Within DFT-LDA, the AlAs2Ga3N2(010) surface (Cm, No. 8) (film thickness 5.3 Å) (remark: doubtful: it includes the strain energy of another functional's geometry) is found to have a surface formation energy of 0.6 J m-2.
A neutral vacancy on the Ga sublattice (site 1 of 4) in AsGa4InSb4 (Cm, No. 8) (30-atom cell, μ_i = μ_i(pure element)) was studied in DFT-LDA (remark: doubtful: it includes the strain energy of another functional's geometry), where its E_f equals 2.2 eV.
Within DFT (PBEsol), an Al-for-B substitution (8-fold site) in B6CaW2 (Immm, No. 71) (substituted fraction x = 1/18) is found to have a D(E) averaged from about 0.4 eV below to about 0.4 eV above E_F of 0.295 states/eV per atom.
Cr2FeMnMo2 (C2/m, No. 12) was studied in hybrid DFT (HSE06), where its D(E) averaged from about 0.4 eV below to about 0.4 eV above E_F equals 0.781 states/eV per atom.
Within DFT (r2SCAN), the F6Na2Th(10-10) surface (P321, No. 150) (film thickness 10.4 Å) is found to have a VBM depth below vacuum of 8.3 eV.
Within HSE12s, a sheet of Y2GeCl2 (R-3m) (1 layer) is found to have a calculated minimum direct band gap of 1.014 eV.
As substituting for O (next to 1 Fe) in Sr4FeSbO8 (Cmmm) (1 in 16) was studied in PBEsol+DMFT (remark: not the ground state), where its long-time d-shell moment in the paramagnet (maximum over sites) equals 4.700 Bohr magnetons and its max. instantaneous d moment equals 4.729 Bohr magnetons.
Within hybrid DFT (HSE06), MgPd5Te (P4/mmm, No. 123) is found to have a D(E) averaged from about 0.4 eV below to about 0.4 eV above E_F of 0.219 states/eV per atom.
Within rev-vdW-DF2, Ag substituting for Sn in SnTiNb2S8 (C2) (1 in 4) is found to have a D(E) averaged from about 0.4 eV below to about 0.4 eV above E_F of 0.351 states/eV per atom.
A neutral vacancy on the Ag sublattice (site 1 of 6) in Ag6Pt5 (Cm, No. 8) (Ag-rich environment, 33 atoms per supercell) was studied in DFT (r2SCAN), where its E_f equals 0.8 eV.
CdRh11Ta4 (Amm2, No. 38) (closely spaced impurity pair) was studied in r2SCAN+SOC (remark: doubtful: it includes the strain energy of another functional's geometry), where its pair binding energy (negative = bound) equals -0.223 eV.
Within DFT (r2SCAN), the (110) surface of PtGaGe (F-43m) (6.3 Å film) is found to have an average nearest-neighbour interatomic distance of 2.542 Å, a geometric slab thickness excluding atomic radii of 4.287 Å and a smallest interatomic separation of 2.507 Å.
As2STe2 (R-3m, No. 166) was studied in r2SCAN+rVV10 (remark: doubtful), where its m_h* (harmonic average over directions) equals 0.287 m_e.
Within r2SCAN-L, the RhV4(010) surface (C2/m, No. 12) (film thickness 8.3 Å) is found to have a D(E) averaged from about 0.2 eV below to about 0.2 eV above E_F of 1.195 states/eV per atom.
the RhRu4Sc5(110) surface (P4/mmm, No. 123) (film thickness 9.0 Å) was studied in HISS, where its calculated E_gap equals 0.0 eV.
Within hybrid DFT (HSE06), the (110) surface of ScIrCoGa (F-43m) (10.7 Å film) (remark: doubtful) is found to have a work function Φ of 3.9 eV.
the FePdSb4(010) surface (P21/c, No. 14) (film thickness 9.5 Å) was studied in HISS, where its calculated E_gap equals 0.0 eV.
A neutral N vacancy (site 5 of 5) in Ga4Al3N5P2 (Cm) (28-atom cell, from the pure elements) was studied in DFT (r2SCAN), where its E_f equals 3.6 eV.
Within hybrid DFT (HSE06), the Hf3PTe3(010) surface (P21/m, No. 11) (film thickness 9.6 Å) is found to have a calculated E_gap of 0.0 eV.
the CN2NbTi2(100) surface (I4mm, No. 107) (film thickness 6.1 Å) was studied in hybrid DFT (HSE06), where its work function Φ equals 3.4 eV.
Within DFT (r2SCAN), the Hg3Te4Zn(100) surface (I-42m, No. 121) (film thickness 16.0 Å) is found to have an average nearest-neighbour interatomic distance of 2.784 Å, a geometric slab thickness excluding atomic radii of 16.56 Å and a smallest interatomic separation of 2.651 Å.
Within hybrid DFT (HSE06), a neutral Ta-on-Zr antisite defect in N6Nb4TaZr (P3m1, No. 156) (48-atom cell, μ_i = μ_i(pure element)) (remark: doubtful: it includes the strain energy of another functional's geometry) is found to have an E_f of 1.2 eV.
BaCaO8Ru2 (R-3, No. 148) was studied in DFT (r2SCAN), where its lattice parameter along the a axis equals 5.374 Å and its c equals 22.23 Å.
Within DFT (r2SCAN), the InNb4Se4Te4(001) surface (F-43m, No. 216) (film thickness 16.5 Å) is found to have an average nearest-neighbour interatomic distance of 2.616 Å, a geometric slab thickness excluding atomic radii of 14.64 Å and a smallest interatomic separation of 2.465 Å.